Calculated properties

The band of the O-H stretch of hydrogen-bonded OH bonded to Si (one mode per cell) at the reacting site after the step O-H* + Hf(NEt2)4 → O-Hf(NEt2)3* + HNEt2 on SiO2(101) (α-cristobalite, 4.9 single silanols/nm²) (in-plane cell area of 1.6 nm²) was studied in PBEsol (remark: not checked against measurements; the product may have lower forms; rough, from few k-points), where its IR band intensity per simulation cell (sum over both field directions parallel to the surface) equals 2500 km/mol.